When CsCl-type AuLi (space group Pm-3m) is calculated with GGA-PBEsol, the density of states within about 0.2 eV of the Fermi energy is 0.246 states/eV per atom and the mean Fermi speed is 11.09 10⁵ m/s.

We ran r2SCAN+D3(BJ) on In2GaAlP4 (space group R3m) (at 1 GPa) and found that its theoretical Eg is 1.3 eV. Experimentally, Al0.25Ga0.25In0.5P (alloy, F-43m) at ambient pressure has a band gap of 2.25 eV (disordered alloy, at direct-indirect crossover composition).